formula	case	theory	remark	result
pristine Ag(111)	ordered monolayer of the carboxylic acid C13H23F3O2 (R-COOH → RCOO* + ½ H2, R = 12,12,12-trifluorododecyl)	optB88-vdW on rev-vdW-DF2 geometries	this kind of calculation missed its lab check	packing density with the lowest energy per molecule (out of 3.47, 3.97 and 4.63) 3.97 molecules/nm²
Co(CH2CHCH2)(CO)3 on Co/Si-terminated CoSi(100) in the presence of preadsorbed CH2CHCH2 (2.6 × 10¹⁴ cm⁻²)	supercell area of 1.56 nm²	optB88-vdW//rev-vdW-DF2	the same calculation in rev-vdW-DF2 missed its lab check on clean surfaces; an adsorbed state may be short-lived	change in adsorption energy from the clean surface (positive if weaker) 0.41 eV
fluorite calcium fluoride	O-vacancy pair (O_F–V_F), ground-state configuration in each charge state	r²SCAN	not checked against measurements	transition level above valence band (0/-1) 7.09 eV; pressure coefficient of the transition level's height above the valence band (0/-1) 30 meV/GPa; pressure coefficient of the transition level's depth below the conduction band (0/-1) 37 meV/GPa
gas-phase reaction Ti(OH)I3 + H2O → Ti(OH)2I2 + HI	-	PBE0-D3(BJ)//ωB97X-D3(BJ)	the same calculation in ωB97M-V missed its lab check on transition metals' reaction enthalpies; a structure keeps a stray imaginary mode	reaction enthalpy at 298 K 8.1 kJ/mol